r2SCAN meta-GGA predicts that a neutral copper-on-yttrium antisite (CuY) in LaYCu2O2Te2 (P4mm, No. 99) (32 atoms per supercell) (remark: doubtful) has a net spin moment of the cell of 0.321 μB and a largest spin moment on one atom of 0.245 μB. HSE06 hybrid DFT gives the (100) BaI4 surface (P-1, No. 2) (film thickness 23.0 Å) a theoretical smallest direct gap of 2.414 eV. r2SCAN+D3(BJ)-ATM gives the (101) Sc5CuZn4 surface (P4/mmm, No. 123) (film thickness 9.6 Å) (remark: doubtful: it includes the strain energy of another functional's geometry) a surface energy of 1.85 J/m². DFT (PBEsol) gives a neutral titanium-on-ruthenium antisite (TiRu) (next to 1 Nb and 7 Ti) in Ti5NbRu6 (Immm, No. 71) (24 atoms per supercell) a density of states within about 0.4 eV of the Fermi level of 0.493 states/eV per atom. r2SCAN+D3(BJ) predicts that TiSn2S2TeSe3 (Cm) has a mean distance from Se to its 3 nearest neighbours of 2.637 Å and a mean distance from Te to its 3 nearest neighbours of 2.881 Å. r2SCAN meta-GGA predicts that a neutral cobalt vacancy (VCo) in Fe7Co (Pmmm, No. 47) (32 atoms per supercell) has a density of states within about 0.4 eV of the Fermi level of 0.637 states/eV per atom, a spin polarisation near the Fermi level of -56.92 %, a net spin moment of the cell of 80.18 μB and a largest spin moment on one atom of 2.957 μB. DFT-LDA gives a neutral hafnium vacancy (VHf) (site 1 of 5) in HfSeTe (P1, No. 1) (vs. pure elements, 30 atoms/cell) (remark: doubtful: it includes the strain energy of another functional's geometry) a formation energy of 4.70 eV. rVV10 gives MnS6F2 (C2/m) (remark: not the ground state) a volume of 19.0 Å³ per atom. BEEF-vdW gives ordered ZnSe0.2Te0.8 (Cm, No. 8) a hole mass (harmonic mean over directions) of 0.208 m_e. DD-PBE0 predicts that a neutral gallium-on-phosphorus antisite (GaP) (next to 1 B) in GaAl2BP4 (P3m1, No. 156) (32 atoms per supercell) (remark: doubtful) has a net spin moment of the cell of 0.500 μB and a largest spin moment on one atom of 0.097 μB. r2SCAN-L gives the (010) Hf2WIrO8 surface (Cmm2, No. 35) (film thickness 10.2 Å) a density of states within about 0.2 eV of the Fermi level of 0.185 states/eV per atom. r2SCAN+SOC gives a barium-for-strontium substitution (BaSr) in Sr2ScPd7P3 (I-4m2, No. 119) (sublattice concentration 1/4) a substitution energy of 0.51 eV. rev-vdW-DF2 predicts that Nb2WSi6 (C222, No. 21) has a density of states within about 0.4 eV of the Fermi level of 0.298 states/eV per atom. r2SCAN meta-GGA gives a tin-for-gallium substitution (SnGa) (site 2 of 2) in ordered Ga0.8Al0.2As (Cm, No. 8) (sublattice concentration 1/12) a lattice constant a of 6.987 Å, a lattice constant b of 20.24 Å, a lattice constant c of 4.044 Å, a mean distance from the doped site to its 4 nearest neighbours of 2.637 Å and a change in volume per atom of 2.840 %. HSE06 hybrid DFT gives LaAgSeTe (R-3m, No. 166) a theoretical smallest direct gap of 2.291 eV. HSE06 hybrid DFT gives the (100) ZrTaCoSi2 surface (I-4m2, No. 119) (film thickness 3.8 Å) a density of states within about 0.2 eV of the Fermi level of 0.348 states/eV per atom, a spin polarisation near the Fermi level of 10.47 % and a largest spin moment on one atom of 1.703 μB. DFT (PBEsol) predicts that a neutral V vacancy (site 3 of 3) in TiV3C2Ge2 (P3m1) (32-atom cell) has a density of states within about 0.4 eV of the Fermi level of 0.541 states/eV per atom. HSE06 hybrid DFT predicts that the (100) YFeF6 surface (C2/m, No. 12) (film thickness 10.5 Å) has a theoretical band gap of 4.08 eV. MGGAC gives Ag2TeI6 (P-31m, No. 162) (remark: doubtful) a mean electron effective mass of 0.76 electron masses. DFT (PBEsol) predicts that Zn substituting for Co in Ba2CoPtO6 (Fm-3m) (1 in 4) (remark: not the ground state) has a substitution energy of -0.62 eV. HSEsol gives the (11-20) surface of LaRhGe (P63/mmc) (8.5 Å film) a theoretical band gap of 0.00 eV. DFT (PBEsol) predicts that the (110) Ti4RuAg surface (P4/mmm, No. 123) (film thickness 8.5 Å) has a surface energy of 2.20 J/m². r2SCAN meta-GGA gives Ca6SeTe5 (C2/m, No. 12) a volume of 31.4 Å³ per atom. HSE06 hybrid DFT predicts that Ba4Rh2Ag (I-42d, No. 122) has a density of states within about 0.4 eV of the Fermi level of 0.411 states/eV per atom.